At the rev-vdW-DF2 level, a single S-for-Si substitution 0.7 Å under the mixed Si–Ti termination of TiSi(210) (axis convention b < c < a) shows a z(S) − z(top atoms of clean surface) of -0.40 Å, an off-site relaxation distance of sulfur of 0.39 Å, a nearest-neighbor S–Ti distance of 2.32 Å, a nearest-neighbor S–Si distance of 2.68 Å, a Bader charge of the sulfur atom of -1.22 e and a largest shift in a host atom's position of 0.23 Å.

At the rev-vdW-DF2 level, one sulfur atom incorporated substitutionally on the silicon sublattice of TiSi2 (C54 phase) 4.6 Å below the Si/Ti-terminated (131) surface (shortest axis a, longest axis c) shows a z(S) − z(top atoms of clean surface) of -4.55 Å, an off-site relaxation distance of sulfur of 0.04 Å, a nearest-neighbor S–Ti distance of 2.47 Å, a nearest-neighbor S–Si distance of 2.67 Å, a Bader charge of the sulfur atom of -1.07 e and a largest shift in a host atom's position of 0.17 Å.

At the rev-vdW-DF2 level, S-substituted ZrSi2(021) (Si-terminated, one Si → S, site depth 5.6 Å) (cell axes ordered c < a < b) shows a z(S) − z(top atoms of clean surface) of -5.56 Å, an off-site relaxation distance of sulfur of 0.06 Å, a nearest-neighbor S–Si distance of 2.54 Å, a nearest-neighbor S–Zr distance of 2.67 Å, a Bader charge of the sulfur atom of -1.22 e and a largest shift in a host atom's position of 0.63 Å.

According to rev-vdW-DF2, S absorbed interstitially below the TiN(100) surface (energetically most favourable site 2.15–4.3 Å into the slab, at 1.4 S atoms per square nanometre) (remark: a host atom moved far off its site; metastable, as a structure with a displaced host atom lies over 1 eV lower) has a z(S) − z(top atoms of clean surface) of -4.03 Å, a nearest-neighbor S–N distance of 1.66 Å, a nearest-neighbor S–Ti distance of 2.21 Å and a Bader charge of the sulfur atom of -0.49 e.